Calculations on a single Ge adatom on bare RuAl(110) with transition-state theory on r2SCAN+rVV10 with rev-vdW-DF2's prefactor (remark: this method missed its lab check on barriers; the program warned about an electronic state; the slab's magnetism may be an artefact; the prefactor is assumed, and may be tenfold off) yield a single-path hopping rate in the most favorable direction at 25 °C of 6.6e-06 s⁻¹, a single-path hopping rate in the most favorable direction at 100 °C of 0.028 s⁻¹, a single-path hopping rate in the most favorable direction at 250 °C of 390 s⁻¹ and a single-path hopping rate in the most favorable direction at 400 °C of 76000 s⁻¹. Calculations on an O vacancy holding one H in amorphous In-Al-Zn oxide (In:Al:Zn = 3:1:2) with r2SCAN meta-GGA (remark: a learned potential made the glass; not checked against measurements; leaves out levels buried in the valence band; some of its traps are shallow in r2SCAN, and may ionise in a larger cell) yield a standard deviation over sites of the occupied Kohn-Sham defect level, charge -1 of 0.21 eV. With rev-vdW-DF2, we obtain for the reaction Rh(C2H4)2(acac)* + O* → Rh(C2H4)2* + CH3C(O)2CHC(CH3)O* on Rh(111) precovered with 7.6 O per nm² (1.57 nm² cell, acac: acetylacetonate) (remark: the layer has a lower arrangement that the search missed; the barrier may be too high, as the path starts above the reactants' lowest state; the layer rearranges into a higher form than its reference, and a lower one may exist; the search may have missed a lower arrangement of the layer; the barrier may be too low, as DFT didn't follow the whole path; DFT didn't follow the whole path) a d(Rh–O) at the transition state for the bond being cleaved of 2.10 Å, a C-O separation at the saddle point for the nascent bond of 2.13 Å, a transition-state imaginary-mode wavenumber with immobile slab atoms, sign dropped of 198 1/cm, a net charge on the adsorbate at the saddle point (Bader partitioning) of -0.59 e and a zero-point vibrational energy correction to the forward reaction barrier of -0.09 eV. With r2SCAN on r2SCAN+rVV10 geometries, we obtain for a C atom (bonded to H and 2 O) of intact adsorbed HCOOH on clean GaAs(110) surface (θ = 0.74 nm⁻²) (remark: less sure, as electrons probably drifted into a level that the hole pulls down) a Bader charge on core-ionised C, counting the hole's positive charge of 0.45 e and a core-hole-induced increase in the adsorbate's Bader electron count (overestimates CT) of 0.72. With HSE06 on r2SCAN geometries, we obtain for an O atom (bonded to 2 Ga and 1 Zn; 3.15 Å from the defect) at an O vacancy (charge +2; the missing O was bonded to 3 Ga; nearest metals Ga at 1.8 Å, Ga at 1.8 Å, Ga at 2.3 Å, Zn at 3.3 Å and Zn at 3.4 Å) in amorphous Ga-Zn-O with Ga:Zn = 1:1 (remark: such values missed their lab check; a learned potential made the glass; includes a lasting rearrangement of the glass; the sign means little, as η is near 1) a ¹⁷O C_Q of 5.56 MHz. Calculations on the second intermediate in the aqueous cleavage of the Si-N bond of SiF3-N(CH3)SiH3 (a cluster model of SiCN) by water (3 further explicit waters, in pure water, associative path; at this point: adduct) with ωB97M-V/SMD//B3LYP-D4 yield a Wiberg index of the scissile Si–N bond to the leaving group of 0.42, a charge of the central Si in Knizia's intrinsic atomic orbital scheme of 2.00 e, an IAO-derived partial atomic charge on the N being displaced of -0.79 e and a WBI(Si–O, new bond) of 0.73. Calculations on gaseous ZrCp2Me2 (name: bis(cyclopentadienyl)dimethylzirconium) with binary-encounter-Bethe (BEB) theory on G0W0 levels//ωB97X-D3(BJ) (remark: not checked against measurements) yield a total electron-impact ionization cross section at 10 eV of 1.14 Å², a total electron-impact ionization cross section at 12 eV of 3.27 Å², a total electron-impact ionization cross section at 15 eV of 7.64 Å², a total electron-impact ionization cross section at 20 eV of 15.6 Å², a total electron-impact ionization cross section at 30 eV of 26.8 Å² and a total electron-impact ionization cross section at 50 eV of 35.3 Å². With RPBE on r2SCAN geometries, we obtain for the Sb primary knock-on atom (PKA) in Sb<sub>2</sub>Te<sub>3</sub> (antimony telluride) (tetradymite structure, PKA bonded to 6 Te, 140-atom supercell at 0 K, r2SCAN+rVV10 lattice, recoil along [-0.38 -0.62 1 0.15], 31° from the nearest bond direction, impact parameter 1.5 Å with the Te atom 2.6 Å ahead, single trajectory at 7.57 eV recoil energy) (remark: not checked against measurements) a stored defect energy after relaxation of 1.13 eV. Calculations on the reaction N-Si(SiCl3)(NH2)2* + NH3 → N-Si(NH2)3* + SiHCl3 (co-reactant's ligand exchange; following N-H* + Si2Cl6 → N-Si(SiCl3)Cl2* + HCl and then N-Si(SiCl3)Cl2* + NH3 → N-Si(SiCl3)Cl(NH2)* + HCl and then N-Si(SiCl3)Cl(NH2)* + NH3 → N-Si(SiCl3)(NH2)2* + HCl; the grafted Si is bonded to one NH of the surface; SiCl3 = trichlorosilyl) on β-Si<sub>3</sub>N<sub>4</sub>(0001) surface with 6.0 NH<sub>2</sub>/nm² and 6.0 NH/nm² (calculated in a cell of 1.50 square nanometers) with transition-state theory on HSE06-D3(BJ)//r2SCAN+rVV10 with a CCSD(T) cluster correction (remark: r2SCAN+rVV10 missed its lab check on barriers) yield a log10(k/s⁻¹) from the adsorbed state at 300 °C of 3.7 and a log10(k/s⁻¹) from the adsorbed state at 400 °C of 4.7. With HSE06 on r2SCAN+rVV10 geometries, we obtain for ZB ZnO containing 4.17% sodium and 4.17% indium (cation basis) (zero external stress, random alloy modelled by one Zn<sub>44</sub>Na<sub>2</sub>In<sub>2</sub>O<sub>48</sub> SQS) (remark: not checked against measurements) a ΔE vs. wurtzite (B4) of 35.4 meV per formula unit. With r2SCAN meta-GGA, we obtain for an O atom (bonded to 4 Zn; 3.05 Å from the defect) at an O vacancy holding one H (charge +1; as H on metal; the missing O was bonded to 1 In and 3 Zn; nearest metals In at 1.8 Å, Zn at 2.1 Å, Zn at 2.2 Å, Zn at 2.2 Å and In at 3.3 Å) in amorphous In-Zn-O with In:Zn = 1:3 (remark: such values missed their lab check; a learned potential made the glass) a ¹⁷O C_Q of 2.11 MHz and an EFG asymmetry parameter η of 0.67. Calculations on near-interface V_O, amorphous HfO<sub>2</sub> on 1L WSe<sub>2</sub> (interface 1, 2.0 Å into a-HfO<sub>2</sub>, site CN = 3 (Hf), ε<sub>F</sub> at VBM of ML-WSe<sub>2</sub>, μ set by the O<sub>2</sub> molecule) with HISS (remark: one site in one model; not checked against measurements) yield an E<sub>f</sub> (q = +1) of 5.17 eV and an E<sub>f</sub> (q = 0) of 6.89 eV. Calculations on the band of the Si-H stretch of SiH bonded to three Si (the lower in wavenumber of 2 such; one mode per cell) at the reacting site after the step Si-H* + Hf(NEt2)4 → Si-Hf(NEt2)3* + HNEt2 on Si(100)-(2×1) with the dangling bond of each dimer atom saturated by H (cell covering 1.2 square nanometres) with DFT (PBEsol) (remark: the product may have lower forms) yield a harmonic wavenumber of 2067 1/cm. With RPBE on PBEsol geometries, we obtain for fluorine interstitial at the 60-degree dislocation with a 1/2⟨110⟩ Burgers vector in Pt (platinum) (Fm-3m) (b = 1/2⟨110⟩, line direction ⟨110⟩, slip plane (111), defect spacing of 8.3 Å along the line) (remark: the same calculation in r2SCAN missed its lab check in other metals) a defect–dislocation interaction energy, with attraction counted as positive of 2.57 eV. With BEEF-vdW on rev-vdW-DF2 geometries, we obtain for an ordered monolayer of the phosphonic acid C11H25O3P (R-PO(OH)2 → RPO3H* + ½ H2, R = undecyl) on bare NiAl(110) (remark: this kind of calculation missed its lab check) a grafting density σ with the lower energy per molecule (tested at 3.46 and 4.33) of 4.33 molecules/nm². With G0W0@ωB97X-D3(BJ)//ωB97X-D3(BJ), we obtain for gaseous Nb(vinyl)Cl4 (name: tetrachloro(vinyl)niobium) (remark: not checked against measurements) an electron binding energy of occupied level 7, numbered downward from the highest with degenerate levels taken together of 13.1 eV, an electron binding energy of occupied level 8, numbered downward from the highest with degenerate levels taken together of 13.6 eV, an electron binding energy of occupied level 9, numbered downward from the highest with degenerate levels taken together of 13.6 eV, an electron binding energy of occupied level 10, numbered downward from the highest with degenerate levels taken together of 14.0 eV, an electron binding energy of occupied level 11, numbered downward from the highest with degenerate levels taken together of 14.1 eV and an electron binding energy of occupied level 12, numbered downward from the highest with degenerate levels taken together of 14.9 eV. Calculations on the aqueous cleavage of the Si-O bond of Si(OSiH3)2(CH3)-OSiH3 (a cluster model of a low-k organosilicate) by water (helped by acetic acid) (3 further explicit waters, etchant at 1 mol/L, associative path) with LC-ωPBE-D3(BJ)/SMD//B3LYP-D4 (remark: this method missed its lab check) yield a maximum Gibbs energy rise from the reactants or any minimum to a later transition state at 25 °C of 91.7 kJ/mol and a log₁₀(k<sub>TST</sub>/s⁻¹) per bond (25 °C, [etchant] = 1 M) of -3.3. With DFT (PBEsol), we obtain for the band of the antisymmetric Ru-O stretch of O bonded to C and three Ru (one mode per cell) at the reacting site after the step MeOH → OMe* + H* (MeOH dissociates at a bond to H) on Ru(0001) covered by a quarter monolayer of hcp-hollow O in a (2×2) structure (cell covering 1.0 square nanometres) (remark: such values missed their lab check in r2SCAN+rVV10; the product may have lower forms) a harmonic wavenumber of 362 1/cm. With HSE06 hybrid DFT, we obtain for Ni on Al's site in Ga7AlAs8 (F-43m) (an ordered alloy) (remark: unreliable, as a larger cell changes the relaxation energy greatly; this method missed its lab check on levels) a relaxation energy for electron capture in charge state 0 of 0.15 eV and an average phonon energy for electron capture in charge state 0 of 21 meV. With rev-vdW-DF2, we obtain for NO occupying one Se site in an unsupported 1T-phase PtSe<sub>2</sub> monolayer (remark: depends on the cell's size; a lower bound, as the guest's own compounds aren't counted; not checked against measurements) a neutral formation energy, Pt-rich, with N from N<sub>2</sub> gas and O from O<sub>2</sub> gas of 0.73 eV and a neutral formation energy, Se-rich, with N from N<sub>2</sub> gas and O from O<sub>2</sub> gas of 1.17 eV. Calculations on Pca2₁ Hf<sub>0.5</sub>Zr<sub>0.5</sub>O<sub>2</sub> with 6.25% Sr on cation sites, compensated by vacancies on 3.12% of O sites ((111) film with ε<sub>xx</sub> = ε<sub>yy</sub> = +2% in the film plane, one Hf<sub>15</sub>Zr<sub>15</sub>Sr<sub>2</sub>O<sub>62</sub> SQS supercell, homogeneous reversal via space group Pbcm, O atoms traversing the cation planes) with DFT (PBEsol) (remark: the same calculation in r2SCAN+rVV10 missed its lab check; a lower form of the start was found late in this method; real films switch at far lower fields) yield a forward intrinsic coercive field (maximum-slope estimate from the switching path) of 20.0 MV/cm and an intrinsic coercive field for backward switching, from the steepest slope of the energy path of 17.1 MV/cm. With HSE06 hybrid DFT, we obtain for La on Zr's site next to a vacancy of O in monoclinic ZrO2 (P21/c) (charge +2, spin 1/2, on the O site with 3 Zr at a mean 2.09 Å, about C1 symmetry, nucleus: Zr with 7 O at 2.07 to 2.22 Å, 4.37 Å from the atom with the most spin) (remark: the isotropic part is numerically unsure by about 3 MHz; the isotropic part lacks core polarization) a ⁹¹Zr isotropic hyperfine coupling constant of -4.06 MHz. With HSE06 on r2SCAN geometries, we obtain for a Zn atom (bonded to 4 O; 3.49 Å from the defect) at interstitial H (charge -1; as H on metal; nearest metals Zn at 1.6 Å, Zn at 1.7 Å, Zn at 3.1 Å, Zn at 3.5 Å and Ga at 3.5 Å) in amorphous Ga-Zn oxide (Ga:Zn = 1:5) (remark: such values missed their lab check; a learned potential made the glass; usually not the lowest form at this charge; includes a lasting rearrangement of the glass; the sign means little, as η is near 1) a QCC C_Q for Zn-67 of -8.6 MHz. Calculations on the Co<sub>Si</sub> defect in zinc-blende Si<sub>0.5</sub>Ge<sub>0.5</sub> (F-43m) (an ordered alloy, charge 0, spin 1/2, about C3v symmetry, nucleus: Si with 4 Ge at 2.39 to 2.41 Å, 3.97 Å from the atom with the most spin, mean of 3 alike) with PBEsol on HSE06 geometries (remark: another electronic state than HSE06's; may be spin-contaminated; the isotropic part lacks core polarization) yield a ²⁹Si isotropic hyperfine coupling constant of -22.4 MHz and a b(²⁹Si) (A∥ = a + 2b) of -3.38 MHz. With ωB97X-D3(BJ), we obtain for the gas-phase abstraction Rh(EtCp)(chd) + Br → Rh(cyclo[C(CH2CH2)CHCHCHCH])(chd) + HBr (chd: 1,3-cyclohexadiene) a C–H interatomic distance for the bond that reacts in the first reactant of 1.10 Å, a Mayer bond order of the reacting C-H bond in the first reactant of 0.97, an atomic charge of Rh in the first reactant from Hirshfeld population analysis of 0.33 e and a Hirshfeld partial charge on C at the reaction center of the first reactant of -0.12 e. With r2SCAN meta-GGA, we obtain for Mg on In's site in bixbyite In2O3 (Ia-3) (on the In site with 6 O neighbours at a mean 2.19 Å, net spin 2 μB at charge +1 and 1 μB at charge 0) (remark: the same atoms are lower as another defect; one charge would lose its carrier to a band; the host itself traps this carrier about as well; this method missed its lab check) a (1+/0) defect level above the top of the valence band of -0.06 eV and a (1+/0) defect level below the bottom of the conduction band of 1.72 eV. Calculations on the gas-phase protolysis of the niobium complex Nb(N(CH<sub>3</sub>)<sub>2</sub>)5 by N<sub>2</sub>H<sub>4</sub> to give Nb(N(CH<sub>3</sub>)<sub>2</sub>)4(NH<sub>2</sub>NH) + HN(CH<sub>3</sub>)<sub>2</sub> with transition-state theory with Eckart tunneling on r2SCAN-D4//ωB97X-D3(BJ) (remark: the same calculation in ωB97M-V missed its lab check on rates) yield a log10 of the bimolecular rate constant in cm³/(molecule·s) at 100 °C (high-pressure limit) of -19.2, a log10 of the bimolecular rate constant in cm³/(molecule·s) at 200 °C (high-pressure limit) of -18.6, a log10 of the bimolecular rate constant in cm³/(molecule·s) at 300 °C (high-pressure limit) of -18.0 and a log10 of the bimolecular rate constant in cm³/(molecule·s) at 400 °C (high-pressure limit) of -17.6. Calculations on SiH<sub>2</sub>CH<sub>3</sub>_ad on the NiSi(111) facet terminated by both Ni and Si and already bearing CH<sub>3</sub> at a surface density of 5.2 nm⁻² (1.16 nm² of surface per periodic cell) with rev-vdW-DF2 (remark: this method missed its lab check on clean surfaces) yield an energy of formation from CH<sub>4</sub>(g), SiH<sub>4</sub>(g) and H<sub>2</sub>(g) of -0.15 eV and a change in adsorbate binding energy from the clean surface (positive = weakened, negative = strengthened) of 0.58 eV. With one-shot HSE06 on r2SCAN+rVV10 orbitals and geometries, we obtain for an m-Hf<sub>0.5</sub>Zr<sub>0.5</sub>O<sub>2</sub> (-111) slab in vacuum (P21/c, 6 cation layers) (alternating Hf and Zr layers, bare, 2 Ga and 1 V_O per 44 Å² cell with Ga substituted for Hf, dopants in the outermost cation layer) (remark: not checked against measurements) a Ga incorporation energy per Ga (β-Ga<sub>2</sub>O<sub>3</sub> in, monoclinic HfO<sub>2</sub> out) of 0.474 eV per Ga. Calculations on the second transition state in the aqueous cleavage of the B-O bond of B(OH)2-OSi(OH)3 (a cluster model of borosilicate glass) by H3PO4 (6 further explicit waters, etchant at 1 mol/L, associative path; at this point: B-O breaks and H transfer) with ωB97M-V/SMD//B3LYP-D4 yield a Wiberg index of the scissile B–O bond to the leaving group of 0.27, a charge of the central B in Knizia's intrinsic atomic orbital scheme of 0.90 e and an IAO-derived partial atomic charge on the O being displaced of -0.84 e. Calculations on gaseous Zr(NH2)(NMe2) (name: amido(dimethylamido)zirconium) with binary-encounter-Bethe (BEB) theory on G0W0 levels//ωB97X-D3(BJ) (remark: not checked against measurements; a ground state's spin is unsure; spin-contaminated) yield a total electron-impact ionization cross section at 8 eV of 1.38 Å², a total electron-impact ionization cross section at 10 eV of 2.69 Å², a total electron-impact ionization cross section at 12 eV of 4.13 Å², a total electron-impact ionization cross section at 15 eV of 6.29 Å², a total electron-impact ionization cross section at 20 eV of 10.0 Å² and a total electron-impact ionization cross section at 30 eV of 14.7 Å². With LAK on r2SCAN geometries, we obtain for an O atom (bonded to 1 In and 3 Zn; 2.72 Å from the defect) at interstitial H (charge -1; as H on metal; nearest metals Zn at 1.5 Å, Zn at 1.8 Å, Zn at 1.9 Å, Zn at 2.9 Å and Zn at 3.4 Å) in amorphous 2:1:3 indium-gallium-zinc oxide (remark: such values missed their lab check; a learned potential made the glass; usually not the lowest form at this charge; includes a lasting rearrangement of the glass; the sign means little, as η is near 1) a ¹⁷O C_Q of 2.04 MHz.